Calculated properties

Crystal & Symmetry & Case & Method & Remark & Result \\
\hline
Nb6O & C2/m & F substituting for O, 1 in 4 & DFT-HSE06 & - & substitution energy 2.38 eV \\
Pd13 Pt3 & Amm2, no. 38 & palladium-site gold (AuPd) (site 2 of 7), 1 in 26 & r2SCAN+SOC & - & density of states within about 0.4 eV of the Fermi level 1.512 states/eV per atom \\
P1 Sb1 & R3m, no. 160 & neutral phosphorus-site vacancy (VP), 32-atom cell & HSE06+D3(BJ) & - & theoretical gap between filled and empty levels 0.000 eV \\
La4 P2 Sb1 Se1 & P2/m, no. 10 & neutral selenium on the phosphorus site (SeP) (site 1 of 2), 32-atom cell & DFT-r2SCAN & - & density of states within about 0.4 eV of the Fermi level 0.331 states/eV per atom \\
Ag4 Zr1 & - & slab cut parallel to the (110) plane, about 14 Å thick ({210} on the underlying cubic axes) & DFT-HSE06 & - & work function 4.40 eV \\
Si2 Ta1 & I4/mmm, no. 139 & - & DFT-HSE06 & - & density of states within about 0.4 eV of the Fermi level 0.236 states/eV per atom \\
orthorhombic BeSiN$_{2}$ & - & silicon-site tin (SnSi), 1 in 8 & DD-r2SCANH & - & theoretical widest gap near the Fermi level 7.203 eV; theoretical gap between filled and empty levels 7.203 eV \\
Co1 La2 Mg1 O6 & R$\bar{3}$, no. 148 & cobalt-site iridium (IrCo), 1 in 4 & DFT-r2SCAN & - & lattice constant a 5.516 Å; lattice constant c 13.26 Å; mean distance from the doped site to its 6 nearest neighbours 1.939 Å; change in volume per atom 1.871 % \\
Ag2 La1 Zn1 & - & slab cut parallel to the (11$\bar{2}$0) plane, about 11 Å thick (on the ordered crystal's own axes), with Li for the outermost Ag & DFT-PBEsol & - & work function 3.18 eV \\
Pd2AgSn & Fm-3m & (110) surface, 6.8 Å film & HSE12 & - & density of states within about 0.2 eV of the Fermi level 0.364 states/eV per atom \\
As1 Sb4 Te7 & P$\bar{3}$m1, no. 164 & - & BEEF-vdW & - & density of states within about 0.4 eV of the Fermi level 0.372 states/eV per atom \\
Ga2 In1 La3 Pt3 & Amm2, no. 38 & - & r2SCAN+SOC & - & density of states within about 0.4 eV of the Fermi level 0.610 states/eV per atom \\
As1 P2 Y4 & P2$_{1}$/m, no. 11 & neutral phosphorus-site vacancy (VP), 28-atom cell & rev-vdW-DF2 & - & density of states within about 0.4 eV of the Fermi level 0.676 states/eV per atom \\
Cu4 Pd8 Sc1 Y3 & Immm, no. 71 & - & DFT-r2SCAN & - & mean distance from Y to its 12 nearest neighbours 2.880 Å \\
Bi1 Ir2 O6 & P$\bar{3}$1m, no. 162 & - & DFT-PBEsol & not the ground state & formation energy -0.90 eV/atom \\
Br3 Na1 Sn1 & Cmc2$_{1}$, no. 36 & - & HISS & - & theoretical smallest direct gap 3.406 eV; hole mass (harmonic mean over directions) 1.208 m_e \\
Bi2 O7 Ti2 (110) surface & C2/m, no. 12 & 16.7 Å film & DFT-HSE06 & - & electron affinity 3.15 eV \\
Al1 Br5 Cl1 Ti1 & P1, no. 1 & - & DFT-PBEsol & - & formation energy -1.26 eV/atom \\
P1 Ru1 Sr1 Zn1 (100) surface & P4/nmm, no. 129 & 11.8 Å film & DFT-r2SCAN & - & surface energy 0.79 J/m2 \\
Cu1 Ir1 La2 Mg4 & Amm2, no. 38 & neutral oxygen interstitial (O$_{i}$), 24-atom cell & r2SCAN+D3(BJ) & - & density of states within about 0.4 eV of the Fermi level 0.524 states/eV per atom \\
Er1 O2 Rb1 (11$\bar{2}$0) surface & R$\bar{3}$m, no. 166 & 3.4 Å film & r2SCAN+SOC & - & ionization energy 3.95 eV \\
SnSSe & P63mc & Cl substituting for Se, 25% Cl & HSEsol & doubtful & net spin moment of the cell 0.037 μB; largest spin moment on one atom 0.011 μB \\
CaTiIr2Ge & I-4m2 & (100) surface, 4.0 Å film & DFT-PBEsol & - & work function 3.58 eV \\
Ga1 O3 Ti1 & R3c, no. 161 & - & LDA+SOC & - & theoretical band gap 0.00 eV \\
Na2LiCoH6 & - & (110) film, about 7 Å thick, with Cl for the outermost H & DFT-PBEsol & doubtful: the cell's symmetry or starting geometry may have kept it from a lower structure & density of states within about 0.2 eV of the Fermi level 0.261 states/eV per atom \\
Al1 Au8 Pd2 (100) surface & C2/m, no. 12 & 20.7 Å film & DFT-r2SCAN & - & density of states within about 0.2 eV of the Fermi level 0.357 states/eV per atom \\
Al1 Ba1 Ga1 Te4 & P4/nbm, no. 125 & - & DFT-PBEsol & - & lowest optical phonon at the zone centre (negative if imaginary) 26.77 cm⁻¹ \\
ordered Ta$_{0.75}$Nb$_{2.25}$Cr & Pm$\bar{3}$m, no. 221 & - & r2SCAN-L & doubtful: it includes the strain energy of another functional's geometry & energy of mixing from Nb3Cr and Ta3Cr in the Fm-3m structure 16.67 meV/atom \\
In1 Na4 Rh3 Se8 & R$\bar{3}$m, no. 166 & - & DFT-PBEsol & doubtful & static dielectric constant 18.8 \\
Al5 In1 N5 P1 & P3m1, no. 156 & neutral oxygen interstitial (O$_{i}$), 48-atom cell, from the pure elements & DFT-HSE06 & doubtful: it includes the strain energy of another functional's geometry & formation energy -2.09 eV \\
Cd3 S2 Se1 (010) surface & Fdd2, no. 43 & 6.3 Å film & SevenNet-l3i5 (machine-learned potential) & - & surface energy 0.33 J/m2 \\
O4 Sr1 Te1 (001) surface & C2/c, no. 15 & 6.2 Å film & HSE03 & - & ionization energy 7.16 eV \\